Computed values

When cyclo[CH2CH2CHCHCHCHCHCH]* on Al/Cu-terminated η2 CuAl (001) (cell axes b < c < a) is calculated with rev-vdW-DF2 (remark: this method missed its lab check on binding energies), the harmonic free energy of adsorption at 10 Pa (200 °C) is -1.26 eV, the harmonic free energy of adsorption at 10 Pa (300 °C) is -0.97 eV and the harmonic free energy of adsorption at 10 Pa (400 °C) is -0.68 eV.